[HSE06 on r2SCAN geometries] a-InGaZnO (In:Ga:Zn = 2:1:3), Zn atom (bonded to 3 O; to 4 O without the defect; 2.57 Å from the defect) at an O vacancy holding two H (charge +2; as one H on metal and a hydroxyl; the missing O was bonded to 2 In and 2 Zn; nearest metals In at 2.1 Å, In at 2.2 Å, Zn at 2.6 Å, Zn at 3.1 Å and Zn at 3.2 Å) (remark: such values missed their lab check; a learned potential made the glass): quadrupole coupling C_Q of ⁶⁷Zn = 44.6 MHz
[PBEsol] α-cristobalite SiO2(101) with 4.9 single silanols per nm², band of the symmetric Mo-Cl stretch of Cl bonded to Mo (one mode per cell) at the reacting site before the step O-MoCl4* + N2H4 → O-MoCl3(NHNH2)* + HCl (earlier: MoCl5 binds at O-H and loses Cl as HCl), 1.6 nm² cell (remark: such values missed their lab check in r2SCAN+rVV10): harmonic wavenumber = 403 cm-1
[HISS] Ga vacancy near the interface of a HfO₂ layer on a GaN(0001) substrate, 6.1 Å into the GaN from interface 1, the Ga face, (0001), of GaN against HfO2, at a site bonded to 4 N (remark: one site in one model; a broken-symmetry spin state; the same calculation in HSE06 missed its lab check): effective correlation energy U (charge 0) = 0.54 eV
[ωB97M-V/SMD//B3LYP-D4 with 12 explicit outer waters] [VF(OH)₃(H₂O)₂]⁻ dissolved in water, octahedral, triplet: total intrinsic atomic orbital charge on the outer waters = -0.28 e